Computed values

According to rev-vdW-DF2, the reaction AlH3(N(CH3)3)* → AlH3* + N(CH3)3* on Al/Cu-terminated θ-CuAl2(101) (remark: this method missed its lab check; a bond is so stretched that an adsorbate may be little more than its pieces; the barrier may be far too high, as the path may not begin at the reactant's lowest pose; it probably has a faster way to split) has an activation barrier from the adsorbed reactant of 0.65 eV.
According to r2SCAN on r2SCAN+rVV10 geometries, a vacant O site at the (110)-oriented 180° domain wall in tetragonal-phase PbTiO₃ (a and b constrained to SrTiO₃ substrate values, total defect charge q = +2, defect at x, y, z = (0.5, 0.5, 0) in the non-polar parent phase cell, one per 91 Å² of wall area) (remark: not checked against measurements) has a barrier for the same area of wall without the defect of 0.353 eV.
At the PBEsol on r2SCAN geometries level, silicon diffusion via vacancies in N₃Nb₄ (I4/mmm, no. 139) (at a Nb lattice site with a paired Nb vacancy, rich limits bounded by the pure elements or by spontaneously forming vacancies, no competing compounds included) (remark: the same calculation in r2SCAN missed its lab check; diffusion in real samples may be far faster) shows an activation energy of diffusion with equilibrium vacancies (Nb-rich) of 5.57 eV and an activation energy of diffusion with equilibrium vacancies (N-rich) of 3.54 eV.
According to HISS, the Cl_O defect in a-In-Ga-Zn-O with a cation ratio of In:Ga:Zn = 4:1:1 (E_F = E_C, relative to ½Cl₂ and ½O₂, O site with In neighbors at 2.12, 2.15, 2.17 and 2.20 Å in the pristine host) (remark: a learned potential made the glass; not checked against measurements; one site in one model; includes a lasting rearrangement of the glass) has a formation energy (charge +1) of 2.04 eV.